Simulation summary

Within r2SCAN, vanadium diffusion via vacancies in tungsten monocarbide (No. 187) (substituting for W, as a complex with a vacant W site) is found to have a Bader charge of V (in the lowest state) of 1.50 e, a magnetic moment of V (in the lowest state) of 0 μB, a relaxation volume (in the lowest state) of -4.3 Å³ and a shortest V-C distance (in the lowest state) of 2.15 Å.

interstitially incorporated V in amorphous Ni50Zr50 (initially placed in the largest voids and relaxed, averaged over sites) was studied in r2SCAN (remark: a learned potential made the glass), where its Bader charge of V (at rest) equals 0.26 e, its Bader volume of V (at rest) equals 14.5 Å³, its magnetic moment of V (at rest) equals 1.80 μB and its distance from V to its nearest atom (at rest) equals 2.41 Å.

Within r2SCAN, Ti-site vanadium in titanium disilicide (No. 63) is found to have a Bader charge of V of 0.92 e, a magnetic moment of V of 0 μB, a relaxation volume of -3.8 Å³ and a shortest V-Si distance of 2.56 Å.

Within r²SCAN on r²SCAN+rVV10 geometries, a V atom (in ClHO2V; bonded to 2 O and Cl, and to O of the surface) of the adsorbed product of the step O-VOCl2* + H2O → O-VOCl(OH)* + HCl (earlier: VOCl3 binds at O-H and loses Cl as HCl) on (101) face of alpha-cristobalite SiO2 carrying 4.9 hydroxyls per square nanometre as single silanols (θ = 0.61 nm⁻²) (remark: the product may have lower forms) is found to have a Bader charge of V (ground state) of 2.14 e.

Within r2SCAN, Si-site vanadium in rhodium monosilicide (No. 62) is found to have a Bader charge of V of 1.26 e, a magnetic moment of V of 0 μB, a relaxation volume of 3.5 Å³, a shortest V-Rh distance of 2.35 Å and a shortest V-Si distance of 2.68 Å.